Simulation summary

## SrRhGa [P4/nmm], biaxially strained by +1.5% in the (001) plane
OFR2 results
electronic DOS in a window of about ±0.2 eV centered on the Fermi energy: 0.263 states/eV per atom
strain energy E_s: 3.462 meV/atom
mean in-plane stress σ_∥ (positive = tensile): 1.860 GPa

## In₃Al₂NSb₄ [R3m]
DFT-PBEsol results
electronic DOS in a window of about ±0.2 eV centered on the Fermi energy: 0.163 states/eV per atom

## Ca₂ZnGa [Fm-3m]
WC results
electronic DOS in a window of about ±0.2 eV centered on the Fermi energy: 0.546 states/eV per atom
mean Fermi velocity ⟨v_F⟩: 6.908 10⁵ m/s

## VMoP₂ [P-3m1]
DFT-PBEsol results
electronic DOS in a window of about ±0.2 eV centered on the Fermi energy: 0.436 states/eV per atom
mean Fermi velocity ⟨v_F⟩: 4.009 10⁵ m/s
VRH shear modulus G: 153.0 GPa
VRH Young's modulus: 370.8 GPa
elastic modulus C11: 329.0 GPa
elastic modulus C12: 108.1 GPa

## TiSnS3Se [Cm]
DFT-r2SCAN results
electronic DOS in a window of about ±0.2 eV centered on the Fermi energy: 0.146 states/eV per atom

## Sr₂PtAl [R3m], +1% uniaxial deformation along [11-20]
DFT-PBEsol results
electronic DOS in a window of about ±0.2 eV centered on the Fermi energy: 0.822 states/eV per atom
mean Fermi velocity ⟨v_F⟩: 4.100 10⁵ m/s
strain energy E_s: 0.187 meV/atom
uniaxial stress (tension positive): 0.206 GPa

## ScRhNiIn [F-43m]
DFT-HSE06 results
electronic DOS in a window of about ±0.2 eV centered on the Fermi energy: 0.585 states/eV per atom
mean Fermi velocity ⟨v_F⟩: 5.258 10⁵ m/s
elastic modulus C11: 120.7 GPa
elastic modulus C12: 155.3 GPa
elastic modulus C44: 74.54 GPa

## Ag2InSnSb2 [R3m]
DFT-PBEsol results
electronic DOS in a window of about ±0.2 eV centered on the Fermi energy: 0.429 states/eV per atom
VRH shear modulus G: 7.73 GPa
VRH Young's modulus: 22.31 GPa
elastic modulus C11: 80.40 GPa
elastic modulus C12: 62.12 GPa
elastic modulus C13: 62.89 GPa

## HfZr₂Cu [P4/mmm], biaxially strained by +0.8% in the (001) plane
DFT-PBEsol results
electronic DOS in a window of about ±0.2 eV centered on the Fermi energy: 0.850 states/eV per atom
mean Fermi velocity ⟨v_F⟩: 2.947 10⁵ m/s
strain energy E_s: 1.126 meV/atom
mean in-plane stress σ_∥ (positive = tensile): 1.051 GPa

## Ba₂Cd₃Ge [R-3m]
DFT-HSE06 results
electronic DOS in a window of about ±0.2 eV centered on the Fermi energy: 0.574 states/eV per atom
VRH shear modulus G: 18.69 GPa
VRH Young's modulus: 47.64 GPa
elastic modulus C11: 64.08 GPa
elastic modulus C12: 24.42 GPa
elastic modulus C13: 22.86 GPa

## AgCu [Pm-3m]
vdW-DF3-opt2 results
electronic DOS in a window of about ±0.2 eV centered on the Fermi energy: 0.310 states/eV per atom

## SrPt3P [I4mm]
optB88-vdW results
electronic DOS in a window of about ±0.2 eV centered on the Fermi energy: 0.717 states/eV per atom

## AlAgZn [P-6m2]
vdW-DF3-opt2 results
electronic DOS in a window of about ±0.2 eV centered on the Fermi energy: 0.408 states/eV per atom

## VPbO₂ [R-3m], +3% uniaxial deformation along [1-100]
DFT (LDA) results
electronic DOS in a window of about ±0.2 eV centered on the Fermi energy: 0.859 states/eV per atom
mean Fermi velocity ⟨v_F⟩: 2.300 10⁵ m/s
spin polarisation of the electronic states near the Fermi level: 89.44 %
largest on-site spin moment: 1.669 μ_B

## YC₆ [R-3m], at the lattice parameters of CaC₆
HSEsol results
electronic DOS in a window of about ±0.2 eV centered on the Fermi energy: 0.187 states/eV per atom

## AgTaWMo [Cmm2]
DFT-r2SCAN results
electronic DOS in a window of about ±0.2 eV centered on the Fermi energy: 0.722 states/eV per atom
mean Fermi velocity ⟨v_F⟩: 4.709 10⁵ m/s
direction-averaged Drude plasma frequency: 5.973 eV
bulk resistivity × MFP, directional mean: 8.408 10⁻¹⁶ Ω m²

## SrYIr₄ [F-43m]
DFT-PBEsol results
electronic DOS in a window of about ±0.2 eV centered on the Fermi energy: 0.920 states/eV per atom
VRH shear modulus G: 69.42 GPa
VRH Young's modulus: 185.9 GPa
elastic modulus C11: 266.7 GPa
elastic modulus C12: 155.1 GPa
elastic modulus C44: 80.36 GPa

## BaSrMg [F-43m]
DFT-r2SCAN results
electronic DOS in a window of about ±0.2 eV centered on the Fermi energy: 1.657 states/eV per atom
mean Fermi velocity ⟨v_F⟩: 2.488 10⁵ m/s
direction-averaged Drude plasma frequency: 2.323 eV
bulk resistivity × MFP, directional mean: 24.71 10⁻¹⁶ Ω m²

## Ag₂ZnPbTe₄ [I-42m], under 2 GPa pressure
WC results
electronic DOS in a window of about ±0.2 eV centered on the Fermi energy: 0.329 states/eV per atom

## BaAg2Sn3 [P6/mmm]
DFT-HSE06 results
remark: doubtful
electronic DOS in a window of about ±0.2 eV centered on the Fermi energy: 0.301 states/eV per atom

## EuCo₂P₂ [I4/mmm]
DFT-HSE06 results
electronic DOS in a window of about ±0.2 eV centered on the Fermi energy: 0.289 states/eV per atom
spin polarisation of the electronic states near the Fermi level: 20.21 %
largest on-site spin moment: 6.822 μ_B

## Ba₂Ca₃Ge [R-3m]
DFT-HSE06 results
remark: doubtful: the average over energy may be far from the value at the Fermi level itself, and can even change the other way
electronic DOS in a window of about ±0.2 eV centered on the Fermi energy: 0.600 states/eV per atom

## Mg8In [I4/mmm]
PBEsol+D3(BJ) results
electronic DOS in a window of about ±0.2 eV centered on the Fermi energy: 0.396 states/eV per atom

## SrCaAl [P4/nmm]
AM05 results
electronic DOS in a window of about ±0.2 eV centered on the Fermi energy: 1.006 states/eV per atom